{"formula": "Sn2NiAg5", "sg": "Pmm2, No. 25", "case": "[001] axis strained uniaxially by +2.4%", "xc": "DFT-LDA", "lattice constant a [Å]": 4.542, "lattice constant b [Å]": 5.644, "lattice constant c [Å]": 5.225, "density [g/cm³]": 10.36, "mean distance to the nearest neighbour [Å]": 2.750, "shortest distance from Sn to its first shell of neighbours [Å]": 2.669}